Calculated properties

ZnAlSiN3 in P21; r²SCAN; volume 10.3 Å³/atom
Sn3Te5Se in R3; LDA; density of states within about 0.4 eV of the Fermi level 0.498 states/eV per atom; shear modulus (Hill average) 13.47 GPa; Young's modulus (Hill average) 37.31 GPa; highest zone-centre vibration of the computed cell 157.8 cm⁻¹; energy of mixing from SnSe2 and SnTe2 in the P-3m1 structure 12.73 meV/atom; Poisson's ratio (Hill average) 0.385
Cd2Zn4SeS5 in P1, +3% uniaxial strain along [001], other dimensions held; HLE16; calculated smallest direct gap 2.808 eV
Zn4SSe2Te in Pmm2; PET-OMAD-S (machine-learned potential); lowest optical phonon at the zone centre (negative if imaginary) 50.17 cm⁻¹; mean lattice thermal conductivity at 300 K 11.16 W/(m K); mean lattice thermal conductivity at 300 K with a single isotope of each element 11.59 W/(m K)
ScBaS2F in P4/mmm; HSE; calculated smallest direct gap 2.641 eV
CuMgO2 in Cmme; SevenNet-0 (machine-learned potential) (remark: without LO-TO splitting); highest zone-center phonon frequency 489 cm-1
MgPb2SnS4 in P2/m, +1.2% uniaxial strain along [100]; LDA (VWN); calculated band gap 0.00 eV
RbReCl6 in R-3; GGA-PBEsol; density of states within about 0.2 eV of the Fermi level 0.566 states/eV per atom; spin polarisation near the Fermi level 99.97 %; shear modulus (Hill average) 5.25 GPa; Young's modulus (Hill average) 13.65 GPa; elastic constant C11 16.47 GPa; elastic constant C12 7.65 GPa
SnMgPSb in I212121; LDA; volume 28.2 Å³/atom
strontium carbide-I; HLE17; calculated smallest direct gap 3.515 eV
Ni5Ir in Cmmm, biaxially strained by -2.25% in the (010) plane, cell otherwise fixed; r²SCAN; mean distance to the nearest neighbour 2.443 Å; shortest distance from Ni to its first shell of neighbours 2.427 Å; longest distance from Ni to its first shell of neighbours 2.524 Å
ScLaS3 in Cmcm; DD-RSH-CAM; calculated band gap 1.51 eV
CuCdLaCa in F-43m; vdW-DF-C09; volume 24.4 Å³/atom
perovskite magnesium metagermanate; r²SCAN; mean electron effective mass 0.40 m_e
chalcopyrite Ga0.5Al0.5N, (001) in-plane biaxial strain of -2.25%; r²SCAN; energy relative to the unstrained cell 10.75 meV/atom; mean in-plane stress, positive in tension -7.050 GPa
Ga7P3As3Sb in R3m, +2.4% axial strain along [0001] at fixed cross-section; r2SCANh; calculated band gap 0.48 eV
TiInSn in Cmcm; r²SCAN; lowest optical phonon at the zone centre (negative if imaginary) 63.13 cm⁻¹
ordered Sn0.5Si0.5O2 in Cmmm; GGA-PBEsol; elastic Debye temperature 721.5 K
In6P5As in C222; GGA-PBEsol; hole mass (harmonic mean over directions) 0.084 m_e; shear modulus (Hill average) 31.27 GPa; Young's modulus (Hill average) 80.82 GPa; Poisson's ratio (Hill average) 0.292; Vickers hardness (empirical estimate) 4.722 GPa
Ag2Pt5Pd in Immm, +1.6% axial strain along [001] at fixed cross-section; WC; density of states within about 0.2 eV of the Fermi level 0.982 states/eV per atom
Ge4C in R3m, +2% biaxial strain in the (0001) plane; r²SCAN; density of states within about 0.2 eV of the Fermi level 0.091 states/eV per atom; energy relative to the unstrained cell 8.857 meV/atom; mean in-plane stress, positive in tension 3.719 GPa
Al3CuLa3Ge2 in P-62m; HISS+SOC; calculated band gap 0.00 eV
GaSb3STe5 in R3m; rVV10 (remark: without LO-TO splitting); highest zone-center phonon frequency 198 cm-1
ordered Sc0.5Ga0.5N in Cm, -2% [010] uniaxial strain; GGA-PBEsol (remark: without LO-TO splitting); highest zone-center phonon frequency 704 cm-1
GaCoBa2 in R3m, +1% [11-20] uniaxial strain; PBEsol+DMFT; largest lasting moment of a d shell in the paramagnet 0.358 μB; largest instantaneous moment of a d shell 1.448 μB; mass enhancement of the quasiparticles 1.267
AlInSe2 in Cm; BEEF-vdW; volume 24.5 Å³/atom
BiCsS2 in R-3m; DD-RSH-CAM; calculated band gap 2.09 eV; vs experimental value: BiCsS2 (γ): band gap 1.1 eV
GaAl3Bi4O12 in P-1, in the Y4Al3GaO12 lattice; HSE; calculated band gap 3.81 eV
CrRbS2 in R3m; PBEsol0; bulk modulus 63 GPa
HfGeO4 in I-4m2; SevenNet-0 (machine-learned potential); lowest optical phonon at the zone centre (negative if imaginary) 122.8 cm⁻¹
ScZn3AlO6 in R3m; MACE-MPA-0 (machine-learned potential); shear modulus (Hill average) 55.67 GPa; Young's modulus (Hill average) 149.4 GPa; elastic constant C11 243.2 GPa; elastic constant C12 122.3 GPa; elastic constant C13 105.8 GPa; elastic constant C33 265.7 GPa
VRbCl6 in R-3; PET-OMAD-S (machine-learned potential); formation energy -1.29 eV/atom